Crystal  System  Method  Remark  Core-level Zn 2p binding-energy shift (relative to its element's mean in the defect-free film) [eV]
a-InGaZnO4 at a low density of 5.53 g/cm³  Zn atom (with a share of the trapped electrons; neighbours O at 1.94, 2.04 and 2.42 Å; nearest metal Ga at 2.49 Å; 1.68 Å from the defect) at an O vacancy (charge 0; the missing O was bonded to 1 Ga and 2 Zn; nearest metals Zn at 1.7 Å, Ga at 1.9 Å, Zn at 2.5 Å, Zn at 3.3 Å and Ga at 3.8 Å)  r2SCAN ΔSCF  not checked against measurements; a learned potential made the glass; it may ionize in a larger cell  -0.34
amorphous oxide with a metal composition of In:Ga:Zn = 2:1:3  Zn atom (with a share of the trapped electrons; neighbours O at 1.96, 2.01 and 2.07 Å; nearest metal In at 2.59 Å; 3.77 Å from the defect) at an O vacancy holding one H (charge -1; as H on metal; the missing O was bonded to 2 In and 2 Zn; nearest metals Zn at 1.9 Å, In at 1.9 Å, Zn at 2.3 Å, In at 2.6 Å and Zn at 3.7 Å)  HSE06 ΔSCF on r2SCAN geometries  not checked against measurements; a learned potential made the glass; it may ionize in a larger cell; metals trap two of the electrons, and in HSE06 such forms are almost never as stable as charge +1; without the cell's charged background, about 0.2 eV higher per unit of positive charge  0.11